First-principles data

## MoPtSi in Pnma
DFT-r2SCAN results
silicon electric field gradient (EFG) asymmetry parameter: 0.00

## PdPt2Ga2 in C2/m
DFT-r2SCAN results
palladium electric field gradient (EFG) asymmetry parameter: 0.11
EFG V_zz (Pt): 15.2 ×10²¹ V/m²
platinum electric field gradient (EFG) asymmetry parameter: 0.40